First-principles data

We ran PBEsol on a palladium-for-aluminum substitution in L12 scandium trialuminide (remark: not checked against measurements) and found that its minimum principal component of the elastic dipole tensor (positive = expansive) is -2.7 eV, its intermediate principal elastic dipole component (sign convention: positive = expansive) is 0.0 eV and its largest principal value of the elastic dipole tensor (positive for lattice expansion) is 0.0 eV.

We ran transition-state theory on optB88-vdW//r2SCAN+rVV10 on the reaction Ge-H* + AsH3 → Ge-AsH2* + H2 on Si₀.₅Ge₀.₅(100)-(2×1) slab with one H adsorbed on each atom of the surface dimers (lateral cell area 1.22 nm², under 10 Pa of gas) (remark: r2SCAN+rVV10 missed its lab check on sticking probabilities; one random arrangement of the alloy; with estimated vibrations) and found that its Arrhenius activation energy for reaction from the adsorbed state (250 °C) is 1.63 eV, its log10 of the surface reaction rate constant relative to the adsorbed state, k in s⁻¹, T = 250 °C is -3.6, its log10 of the back-reaction rate constant in s⁻¹ at 250 °C is -5.2 and its log10 γ (γ = reaction probability per collision) at 250 °C is -16.4.

We ran HSE06 on r2SCAN+rVV10 geometries on polar orthorhombic (Pca21) ZrO₂ with Sr on 3.12% of the cation sites and compensating vacancies on 1.56% of the O sites (in-plane lattice fixed to the polar phase's (111) plane at -2% biaxial strain, most stable orientation of this phase, one Zr₃₁SrO₆₃ special quasirandom structure) (remark: not checked against measurements) and found that its energy relative to the polar orthorhombic Pca2_1 film is 0.0 meV per formula unit.

We ran scalar-relativistic r2SCAN on a neutral I atom interacting with a neutral Hg atom in vacuum (lowest electronic state found, head-on collision, vs. center-of-mass energy) (remark: not checked against measurements) and found that its closest-approach distance at 1 eV is 2.205 Å, its closest-approach distance at 3 eV is 2.061 Å, its closest-approach distance at 10 eV is 1.832 Å, its closest-approach distance at 30 eV is 1.581 Å, its closest-approach distance at 100 eV is 1.293 Å and its closest-approach distance at 300 eV is 1.042 Å.